Calculated properties

Interstitial Ag in amorphous Hf2Si2O5N2 was studied in HSE06 hybrid DFT (remark: this method missed its lab check in oxides; a learned potential made the glass; only 2 of 6 sites gave a value), where its trap level σ over sites (vertical transition +2 → +3, energies from E_v) equals 0.04 eV.
Cobalt on the silicon site (CoSi) in amorphous N57.14Si42.86 was studied in HSE06 hybrid DFT (remark: this method missed its lab check in oxides; a learned potential made the glass), where its trap level σ over sites (vertical transition 0 → -1, energies from E_v) equals 0.22 eV, its trap level σ over sites (vertical transition -1 → -2, energies from E_v) equals 0.36 eV, its trap level σ over sites (vertical transition -2 → -1, energies from E_v) equals 0.29 eV and its trap level σ over sites (vertical transition -3 → -2, energies from E_v) equals 0.89 eV.
Within HSE06 hybrid DFT, silver on the tantalum site (AgTa) in amorphous Ta28.57O71.43 (at.%) (remark: this method missed its lab check; a learned potential made the glass) is found to have a trap level σ over sites (vertical transition -1 → -2, energies from E_v) of 0.89 eV, a trap level σ over sites (vertical transition -2 → -1, energies from E_v) of 0.59 eV, a trap level σ over sites (vertical transition -3 → -2, energies from E_v) of 0.31 eV, a trap level σ over sites (vertical transition -3 → -4, energies from E_v) of 0.40 eV and a trap level σ over sites (vertical transition -4 → -3, energies from E_v) of 0.20 eV.
Carbon in an interstitial position (C_i) in amorphous Ge33.33O66.67 (at.%) was studied in HSE06 hybrid DFT (remark: this method missed its lab check; a learned potential made the glass), where its trap level σ over sites (vertical transition +1 → 0, energies from E_v) equals 0.26 eV and its trap level σ over sites (vertical transition 0 → +1, energies from E_v) equals 0.16 eV.
Nickel on the hafnium site (NiHf) in amorphous Hf16.67Si16.67O66.67 (at.%) was studied in HSE06 hybrid DFT (remark: this method missed its lab check; a learned potential made the glass), where its trap level σ over sites (vertical transition -1 → -2, energies from E_v) equals 0.50 eV, its trap level σ over sites (vertical transition -2 → -1, energies from E_v) equals 0.29 eV and its trap level σ over sites (vertical transition -3 → -2, energies from E_v) equals 0.29 eV.
Within HSE06 hybrid DFT, cobalt on the hafnium site (CoHf) in amorphous Hf33.33O66.67 (at.%) (remark: this method missed its lab check; a learned potential made the glass; often inside a band) is found to have a trap level σ over sites (vertical transition -2 → -3, energies from E_v) of 0.19 eV.
A Mo-on-In substitution in melt-quenched amorphous InGaZnO4 was studied in HSE06 hybrid DFT (remark: this method missed its lab check; a learned potential made the glass; only 2 of 6 sites gave a value), where its trap level σ over sites (vertical transition +3 → +2, energies from E_v) equals 0.18 eV.
Within HSE06 hybrid DFT, silver in an interstitial position (Ag_i) in amorphous Al42.86N14.29O42.86 (at.%) (remark: this method missed its lab check in oxides; a learned potential made the glass; only 2 of 6 sites gave a value) is found to have a trap level σ over sites (vertical transition +1 → 0, energies from E_v) of 0.29 eV.